Compound  Symmetry  System  Method  Remark  Result
BaMgAsF  P4/nmm  Ge substituting for As, 1 in 8  r²SCAN  -  substitutional energy 2.43 eV
monoclinic Cs2AgNbSe4  C2/c, no. 15  substitutional I on the Se site (I_Se), 1-in-16 replacement  DD-r²SCANH  -  theoretical E_LUMO − E_HOMO 2.176 eV; net μ_spin per cell 1 μ_B; maximum local spin moment 0.752 μ_B
monoclinic Sc5GaN6  C2/m, no. 12  -  HSE  -  theoretical widest DOS gap near the Fermi level E_F 1.495 eV; theoretical E_LUMO − E_HOMO 1.495 eV
monoclinic ThPo2Br2  C2/m, no. 12  -  GGA-PBEsol  -  cell length a 7.219 angstrom; b-axis lattice constant 14.35 angstrom; c lattice constant 7.484 angstrom; volumetric mass density 7.718 g/cm3; mean NN distance 2.951 angstrom; angle between the a and c axes of the conventional cell 116.0 °
ScHfIr2  P4/mmm  (110) surface, 4.4 Å film  HISS  -  vacuum work function 3.98 eV
monoclinic Fe6NiPtB8  C2, no. 5  -  GGA-PBEsol  -  formation energy from the elements -0.35 eV atom⁻¹
orthorhombic CaRu2Ga3(110) surface  Cmcm, no. 63  18.1 Å thick layer  LDA  -  average DOS within approximately ±0.2 eV of the Fermi level 0.599 states/eV per atom
monoclinic Mg2CdHg4Te7  Cm, no. 8  -  LAK  -  theoretical widest DOS gap near the Fermi level E_F 0.211 eV; theoretical E_LUMO − E_HOMO 0.211 eV
trigonal CsLaPbF6  P3, no. 143  neutral F self-interstitial (F_i), 27 atoms per supercell  LDA  doubtful  net μ_spin per cell 0.000 μ_B; maximum local spin moment 0.000 μ_B
monoclinic Cd4ZnS4Te  Cm, no. 8  neutral vacant Cd site (Va_Cd) (site 1 of 4), relative to the pure elements, supercell of 30 atoms  r²SCAN  -  energy of formation 3.14 eV
Cs2PoBr6  Fm-3m  -  HSE  -  theoretical widest DOS gap near the Fermi level E_F 3.479 eV; theoretical E_LUMO − E_HOMO 3.479 eV
tetragonal BaAgBi  P4/nmm, no. 129  -  HISS+SOC  doubtful: so small a gap may close between the k-points  theoretical E_g 0.06 eV
Ti2WNi  P4/mmm  neutral W vacancy, 32-atom cell, from the pure elements  optB88-vdW  doubtful: it includes the strain energy of another functional's geometry  energy of formation 1.85 eV
tetragonal Ti2MoSb(110) surface  P4/mmm, no. 123  7.2 Å thick layer  HSE  doubtful: it includes the strain energy of another functional's geometry  surface energy per unit area 1.52 J m⁻²
trigonal Ta3Nb2CN4  P3m1, no. 156  neutral vacant C site (Va_C), 40 atoms per supercell  r²SCAN  -  average outward relaxation of the first-neighbor shell around the defect 0.035 angstrom; maximum displacement of a host atom from its unrelaxed position 0.038 angstrom
NiSi2  Fm-3m  Ru substituting for Si, 1 in 16  HSE  doubtful: it includes the strain energy of another functional's geometry  substitutional energy 0.45 eV
cubic CuAl2O4  Fd-3m, no. 227  neutral vacant Cu site (Va_Cu), 28 atoms per supercell  HSE  -  net μ_spin per cell 5 μ_B; maximum local spin moment 0.851 μ_B
trigonal Nb10Sn7  P-31m, no. 162  neutral Nb self-interstitial (Nb_i), 34-atom cell, Sn-rich growth conditions  r²SCAN  -  energy of formation 0.46 eV
tetragonal Sc4RuIr3  I4/mmm, no. 139  -  r²SCAN  -  average DOS within approximately ±0.4 eV of the Fermi level 0.286 states/eV per atom
monoclinic Sr2Mn2SnO8(110) surface  C2/m, no. 12  15.5 Å thick layer  GGA-PBEsol  -  conduction band minimum below the vacuum level 3.34 eV
monoclinic CsMgTlTe2(010) surface  C2/m, no. 12  7.0 Å thick layer  GGA-PBEsol  -  mean NN distance 3.000 angstrom; film thickness (nucleus to nucleus) 5.488 angstrom; minimum distance between any two atoms 2.729 angstrom
rhombohedral In4AlN3P2(11-20) surface  R3m, no. 160  7.3 Å thick layer  GGA-PBEsol  -  surface energy per unit area 0.46 J m⁻²
cubic ZrNbMn2  Fm-3m, no. 225  substitutional W on the Nb site (W_Nb), 1-in-8 replacement  r²SCAN  doubtful  net μ_spin per cell 3.384 μ_B
TaAl6  -  (101)-cut slab, ~8 Å slab cut parallel to {771} of the cubic parent structure, with Cu occupying the outermost Al sites  GGA-PBEsol  -  mean NN distance 2.657 angstrom; thickness d from the bottommost to the topmost atom 7.109 angstrom; substituent–host nearest-neighbor distance in the film 2.483 angstrom